First-principles data

Formula	Space group	Case	Theory	Remark	Result
Al	#225	one-dimensional strain normal to (111), laterally clamped	RPBE	not checked against measurements; in r2SCAN an instability sets in before the peak	theoretical strength σth without Poisson contraction (uniaxial strain, first Cauchy stress peak) 10.5 GPa; engineering strain at the peak of the tensile stress–strain curve 27 %
Ge	Fd-3m	in uniaxial strain normal to (110), lateral lattice held	r2SCAN	not checked against measurements	theoretical strength σth without Poisson contraction (uniaxial strain, first Cauchy stress peak) 15.5 GPa; engineering strain at the peak of the tensile stress–strain curve 24 %; ideal strength normalized by the longitudinal modulus 0.103
GaAs	#216	one-dimensional strain normal to (100), laterally clamped	RPBE	not checked against measurements	theoretical strength σth without Poisson contraction (uniaxial strain, first Cauchy stress peak) 15.2 GPa; engineering strain at the peak of the tensile stress–strain curve 33 %
AlN	P63mc	wurtzite structure, in uniaxial strain normal to (0001), lateral lattice held	r2SCAN	not checked against measurements	theoretical strength σth without Poisson contraction (uniaxial strain, first Cauchy stress peak) 41.2 GPa; engineering strain at the peak of the tensile stress–strain curve 15 %; ideal strength normalized by the longitudinal modulus 0.107